Computed values

With DFT (r2SCAN), we obtain for Ti substituted at the Ta position in non-crystalline Ta<sub>50</sub>N<sub>32</sub>O<sub>18</sub> (averaged over sites) (remark: not checked against measurements; a learned potential made the glass; sites were chosen for an easy hop of the host's atom) a dopant–vacancy pair binding energy, adjacent Ta vacancy, positive if attractive of -0.03 eV and an activation energy offset from tantalum self-diffusion by vacancy hopping (migration energy difference minus vacancy binding energy) of -0.30 eV. With DFT (r2SCAN), we obtain for Sb substituted at the Ta position in non-crystalline Ir<sub>45</sub>Ta<sub>55</sub> (averaged over sites) (remark: not checked against measurements; a learned potential made the glass; only 2 sites gave a value; sites were chosen for an easy hop of the host's atom) a dopant–vacancy pair binding energy, adjacent Ta vacancy, positive if attractive of 0.44 eV and an E<sub>m</sub> into a neighbouring V_Ta of 0.12 eV. Calculations on Zr substituted at the Ta position in non-crystalline TaB<sub>2</sub> (averaged over sites) with PBEsol on r2SCAN geometries (remark: not checked against measurements; a learned potential made the glass; sites were chosen for an easy hop of the host's atom) yield a dopant–vacancy pair binding energy, adjacent Ta vacancy, positive if attractive of 0.18 eV, an E<sub>m</sub> into a neighbouring V_Ta of 1.81 eV and an activation energy offset from tantalum self-diffusion by vacancy hopping (migration energy difference minus vacancy binding energy) of -0.34 eV. Calculations on P substituted at the Ta position in non-crystalline Ta<sub>50</sub>N<sub>32</sub>O<sub>18</sub> (averaged over sites) with DFT (r2SCAN) (remark: not checked against measurements; a learned potential made the glass; some hops differ from the host atom's; sites were chosen for an easy hop of the host's atom) yield a dopant–vacancy pair binding energy, adjacent Ta vacancy, positive if attractive of -0.29 eV.